DFT results

V4HfS8 in P63/mmc, hexagonal
functional: r²SCAN
highest phonon frequency: 446 cm-1
mean phonon frequency: 265 cm-1
Debye temperature of the mean phonon frequency: 509 K
widest phonon gap: 0 cm-1
zero point energy: 49.3 meV/atom
isochoric specific heat at 298 K: 0.438 J/(g K)

CoMoTeO6 in P21212
functional: r2SCAN+U+rVV10
highest phonon frequency: 980 cm-1
highest longitudinal phonon frequency at gamma: 978 cm-1
mean phonon frequency: 362 cm-1
Debye temperature of the mean phonon frequency: 694 K
widest phonon gap: 103 cm-1
zero point energy: 67.3 meV/atom

Hf3O3N2 in Cmcm, orthorhombic
functional: r²SCAN
highest phonon frequency: 805 cm-1
highest longitudinal phonon frequency at gamma: 780 cm-1
mean phonon frequency: 367 cm-1
Debye temperature of the mean phonon frequency: 704 K
widest phonon gap: 13 cm-1
zero point energy: 68.3 meV/atom

BiZnSr2Sb in Cmc21, orthorhombic
functional: r2SCAN+rVV10
highest phonon frequency: 170 cm-1
highest longitudinal phonon frequency at gamma: 169 cm-1
mean phonon frequency: 101 cm-1
Debye temperature of the mean phonon frequency: 193 K
widest phonon gap: 0 cm-1
zero point energy: 18.7 meV/atom